PbSnSe2 (R-3m) (at 2 GPa) was studied in PBEsol, where its volumetric change equals -3.346 %. Within PBE, Cs₂NaAuCl₆ (No. 139) (under 6 GPa pressure) is found to have a volumetric change of -21.91 %. Within r2SCAN, thallium bismuth diselenide (TlBiSe₂) (No. 166) (under 6 GPa pressure) is found to have a volumetric change of -10.88 %. Within PBE, LiLaTi₂O₆ (No. 121) (under 3 GPa pressure) is found to have a volumetric change of -1.812 %. Within PBE, VMoCo₂Si₂ (No. 115) (under 3 GPa pressure) is found to have a volumetric change of -1.433 %. Within PBE, YAl₄BN₆ (No. 156) (under 3 GPa pressure) is found to have a volumetric change of -1.663 %. Within PBE, FeMn₂CSn (No. 123) (under 4 GPa pressure) is found to have a volumetric change of -2.151 %. Within PBEsol, Li₂SrSnS₄ (No. 121) (under 2 GPa pressure) is found to have a volumetric change of -4.375 %. Within PBEsol, rutile germanium(IV) oxide (under 7.5 GPa pressure) is found to have a volumetric change of -3.017 %. CdHgSTe (No. 160) (under 1 GPa pressure) was studied in PBEsol, where its volumetric change equals -1.980 %. SnSiNSb (P3m1) (at 4 GPa) was studied in rev-vdW-DF2, where its volumetric change equals -10.86 %. LaScO3 (P3m1) (at 1.5 GPa) was studied in r2SCAN, where its volumetric change equals -1.229 %. Hf2ZrTiO8 (R3m) (at 2 GPa) was studied in r2SCAN, where its volumetric change equals -0.739 %. RuNiSi4 (R-3m) (at 2.5 GPa) was studied in PBEsol, where its volumetric change equals -1.460 %. Within PBEsol, ordered Zr₀.₅Ti₀.₅N (No. 123) (under 1.5 GPa pressure) is found to have a volumetric change of -0.534 %. K₂Na₂OI₂ (No. 139) (under 1 GPa pressure) was studied in PBEsol, where its volumetric change equals -4.964 %.